Formula & Symmetry & Case & Theory & Excess of the least direct gap over the band gap in PBEsol-1/2 on Se 4p and Te 5p [eV] \\
\hline
Cd$_2$Mg$_2$TeSe$_3$ & No. 5 & shells: Se 4p Te 5p & PBEsol-1/2 on Se 4p and Te 5p & 0.00 \\